Simulation summary

| Formula | Symmetry | Method | Result |
|---|---|---|---|
| La₃ScO₆ | Cmc2₁, No. 36 | HSE06 | theoretical VBM–CBM gap 5.42 eV |
| Rb₆MgCl₈ | Fm3̄m, No. 225 | HSE06 | theoretical minimum direct band gap 5.98 eV; theoretical SOC-corrected band gap 5.87 eV |
| RbZn₂InCl₆ | C2/c, No. 15 | r2SCAN+rVV10 | number of electrons in occupied 4p states per Rb atom 6.0; occupied Rb 4p band center relative to the valence band maximum -9.57 eV; number of electrons in occupied 3d states per Zn atom 10; occupied Zn 3d band center relative to the valence band maximum -5.96 eV; number of electrons in occupied 5s states per In atom 1.9; occupied In 5s band center relative to the valence band maximum -1.77 eV |
| LuThPd2 | Amm2 | r²SCAN | Bader volume averaged over Lu sites 16.0 Å^3; Bader volume averaged over Th sites 23.3 Å^3; Bader volume averaged over Pd sites 25.8 Å^3 |
| Ta₂Ru₃Rh₃ | Pmmm, No. 47 | r²SCAN | unscreened Drude plasma frequency ħω_p 5.90 eV; lowest unscreened intraband plasma energy over electric-field directions 5.09 eV; first (lowest) plasmon energy 10.26 eV; solar-weighted absorptance of an optically thick sample 35 %; T_vis of a 10 nm film 13 %; spectral width of the indefinite-permittivity range 0.00 eV |
| CrRh6Ir2 | C2/m | r²SCAN | DOS(EF) 1.08 per eV per atom |
| Sr₂Mg₁₆In | R3m, No. 160 | r²SCAN | plasma energy 3.38 eV; Fermi velocity vF (rms) 5.30 ×10⁵ m/s; ρλ 24.4 ×10⁻¹⁶ Ω m²; minimum plasma frequency 3.30 eV; largest principal value of ωp 3.54 eV; resistivity–mean free path product along the best axis 21.7 ×10⁻¹⁶ Ω m² |
| Hf2ZnGa | Amm2 | r²SCAN | PDOS(EF) of hafnium 5d orbitals per eV per atom of Hf 0.99; PDOS(EF) of zinc 3d orbitals per eV per atom of Zn 0.027; PDOS(EF) of gallium 4s orbitals per eV per atom of Ga 0.011; PDOS(EF) of gallium 4p orbitals per eV per atom of Ga 0.20 |
| GeS₂F₁₂ | Pnnm, No. 58 | r²SCAN | electronic band gap at the r2SCAN level without SOC 5.90 eV |
| MgIrGa₂ | Cmcm, No. 63 | r²SCAN | bulk modulus B0 105 GPa |
| RaFeO₂Br | Cmcm, No. 63 | r2SCAN+U | size of the spin moment per iron atom with spin-orbit interaction included 3.86 μ_B; size of the spin moment per oxygen atom with spin-orbit interaction included 0.29 μ_B |
| diiron carbide | P3̄1m, No. 162 | r²SCAN | average volume per atom 9.5 A^3/atom |
| Li₃CuI₄ | I4̄2m, No. 121 | r2SCAN+rVV10 | number of electrons in occupied 3d states per Cu atom 9.9; occupied Cu 3d band center relative to the valence band maximum -0.64 eV; number of electrons in occupied 5p states per I atom 5.6; occupied I 5p band center relative to the valence band maximum -2.55 eV |
| MgHfPdZn | F4̄3m, No. 216 | r²SCAN | absorptive part of the interband relative permittivity at 3 eV 9.5; absorptive part of the interband relative permittivity at 5 eV 10 |
| CuCd2GaSe4 | I-42m | r2SCAN+rVV10 | electron DOS mass mde 0.081 mₑ; conduction-band effective DOS at room temperature 5.8e+17 cm^-3; energy difference between the first and second conduction bands 2.03 eV; valence-band hole effective mass 1.1 mₑ; mdh* 1.8 mₑ; effective valence band density of states (300 K) 6e+19 cm^-3 |
| NbIrP | P6̄2m, No. 189 | r²SCAN | real part of the dielectric function at 633 nm 9.9; imaginary part of the relative permittivity at 633 nm 30 |